Calculated properties

Q: What does r2SCAN+rVV10 give for a C dangling bond on a top-layer C_Si antisite back-bonded to three C atoms near the polar-face SiO₂/4H-SiC interface (model 4) (0.9 Å into the 4H-SiC from interface 1, the Si face, (0001), of 4H-SiC against SiO2, total charge 0, reaction: C• + H2O → C-OH + H) (remark: one path at one site in one model; not checked against measurements)?
A: The forward barrier is 2.23 eV, the reverse barrier is 0.71 eV and the reaction energy (final less initial state) is 1.52 eV.

Task: estimate the r2SCAN+rVV10 result for a Si dangling bond (backed by three O) near the interface of SiO2 on Si(001) (model 3) (3.6 Å into the amorphous SiO2 from interface 2, total charge 0, reaction: Si-H + H′2 → Si-H′ + HH′) (remark: one path at one site in one model; the same calculation in HSE06 missed its lab check).
Answer: forward barrier 2.35 eV, reverse barrier 2.62 eV and reaction energy (final less initial state) -0.27 eV

Task: estimate the r2SCAN result for an O vacancy near the interface of amorphous Al2O3 on amorphous InGaZn4O7 (0.2 Å into the amorphous InGaZn4O7 from interface 2, total charge 0, reaction: the O vacancy + H2 → 2 H on its cations) (remark: one path at one site in one model; not checked against measurements).
Answer: forward barrier 0.87 eV, reverse barrier 1.06 eV and reaction energy (final less initial state) -0.20 eV

Task: estimate the r2SCAN+rVV10 result for a Si₂Ge≡Ge• centre near the SiO₂/relaxed Si₀.₅Ge₀.₅(001) interface (1.4 Å into the Si0.5Ge0.5 from interface 1, total charge 0, reaction: Ge• + H2 → Ge-H + H) (remark: one path at one site in one model; the released atom ends up bonded, not free; the same calculation in HSE06 missed its lab check).
Answer: forward barrier 1.31 eV, reverse barrier 0.91 eV and reaction energy (final less initial state) 0.40 eV

Task: estimate the r2SCAN result for an O vacancy near the o-Hf₀.₅Zr₀.₅O₂(100)/a-SiO₂ interface (5.0 Å into the amorphous SiO2 from interface 1, total charge 0, reaction: Si-Si + a free H atom → Si• + H-Si, or a bridge of H) (remark: one path at one site in one model; may include a change elsewhere in the stack; the start is hardly a minimum; not checked against measurements).
Answer: forward barrier 0.00 eV and reaction energy (final less initial state) -1.53 eV

Q: What does r2SCAN give for a near-interface O vacancy at Al₂O₃ on cation-terminated In₀.₅Ga₀.₅As(001) (0.1 Å into the In0.5Ga0.5As from interface 1, the upper cation-terminated (001) face of In0.5Ga0.5As against Al2O3, total charge +1, reaction: H in the O vacancy → the vacancy + H on a nearby anion) (remark: one path at one site in one model; not checked against measurements)?
A: The forward barrier is 1.45 eV, the reverse barrier is 1.51 eV and the reaction energy (final less initial state) is -0.06 eV.

Task: estimate the HISS result for V_O near the a-SiO₂/a-InGaZnO₄ interface, model 2 (0.5 Å into the amorphous InGaZnO4 from interface 2, total charge 0, reaction: among the atoms of the O vacancy + H2, a step that breaks In-Si, Zn-O and H-H and forms In-O, In-O, In-O, In-H, Zn-O, Zn-O and Si-H) (remark: one path at one site in one model; a more direct path may be much lower; not checked against measurements).
Answer: forward barrier 1.27 eV and reverse barrier 2.24 eV

Q: What does HISS give for an O vacancy near the interface of Al2O3 on Ga-terminated GaAs(001) (0.1 Å into the amorphous Al2O3 from interface 1, the upper cation-terminated (001) face of GaAs against Al2O3, total charge +1, reaction: H in the O vacancy → the vacancy + H on a nearby anion) (remark: one path at one site in one model; not checked against measurements)?
A: The forward barrier is 1.64 eV.